[HSE12s] PbMn2O6 in P-31m, (11-20) surface plane, 9.8 Å film (remark: not the ground state): calculated band gap = 0.00 eV
[PET-OMat-S (machine-learned potential)] CuBS2 in I-42d, Rh-for-Cu substitution (Rh_Cu), 1 in 8: substitution energy = 1.42 eV
[r2SCAN meta-GGA] Ta4V3C7 in R-3m, Mn-for-vanadium substitution (Mn_V) (site 2 of 2), 11.1% Mn: lattice constant a = 3.083 Å, lattice constant c = 52.23 Å, mean distance from the doped site to its 6 nearest neighbours = 2.120 Å, change in volume per atom = 0.162 %
[r2SCAN+rVV10] CoPtSe4 in P2/m, sheet, 3 layers: cleavage energy = 0.72 J/m2
[GGA-PBEsol] Na2Cu2CrTe4 in C2/m, (010) surface plane, 5.9 Å film: net moment = 0.37 μB/atom
[rev-vdW-DF2] CaIrSn in P31m, neutral vacancy on the Ir sublattice (V_Ir) (next to 3 Ca and 6 Sn), 27-atom cell: density of states within about 0.4 eV of the Fermi level = 0.572 states/eV per atom
[LDA+U] CuSiO3 in Pmma, Sn-for-Si substitution (Sn_Si), 25% Sn (remark: not the ground state): net spin moment of the cell = 4 μB, largest spin moment on one atom = 0.701 μB
[PBEsol+DMFT] Ca2Fe2O4BrCl in Cm: calculated band gap = 4.08 eV
[PBEsol+DMFT] TiMn2S6 in P-3m1: largest lasting moment of a d shell in the paramagnet = 3.161 μB, largest instantaneous moment of a d shell = 3.395 μB
[GGA-PBEsol] Ag4Ni5 in C2/m: net moment = 0.25 μB/atom
[PBEsol+DMFT] NiAl2O4 in Imma: largest lasting moment of a d shell in the paramagnet = 1.861 μB, largest instantaneous moment of a d shell = 1.897 μB
[r2SCAN meta-GGA] Y3Ir7Ni2 in C2/m, neutral vacancy on the Ir sublattice (V_Ir) (7-fold site), 36-atom cell, from the pure elements: defect formation energy = 2.05 eV